amorphous InGaZnO4 (cooled at 270 K/ps), O atom (bonded to 4 In; 3.27 Å from the defect) at an O vacancy (charge 0; the missing O was bonded to 2 In and 2 Zn; nearest metals In at 1.4 Å, Zn at 2.0 Å, Zn at 2.0 Å, Zn at 3.3 Å and Ga at 3.3 Å) by LAK on r2SCAN geometries (remark: such values missed their lab check; a learned potential made the glass; the structure isn't a minimum in HSE06; includes a lasting rearrangement of the glass) → C_Q(¹⁷O) 1.42 MHz